HSE (25% exact exchange in Si, 33% in Ge) defect energies in mass action gives gallium-doped germanium grown at 800 °C with a dopant concentration of 10^20 cm⁻³ (remark: an upper limit) a log10 of the number of compensating elementary charges per cm³ of 12.

DFT-r2SCAN gives tetragonal Sc2Cu4Si4H [P4mm, tetragonal] (non-spin-polarized) a V/N of 13.4 Å³/atom.

DFT-PBEsol gives orthorhombic NdIrGe2 [Immm, orthorhombic] (remark: 4f moments left out) a total magnetic moment per atom of 0.00 μ_B/atom.

VASP (PBEsol with hybrid band edges) gives Cu2O grown in a hydrogen ambient (10^0 bar, 300 °C, anion share 1) with N at a doping level of 10^17.6 cm⁻³ and given a post-growth anneal at 300 °C (remark: hydrogen from H2 or its compound with the anion, whichever gives it the lower chemical potential) a log₁₀ of the hole density in cm⁻³ of 16.86, a log10 of the number of compensating elementary charges per cm³ of 17.3 and a supersaturation expressed as a chemical potential difference of 1.13 eV.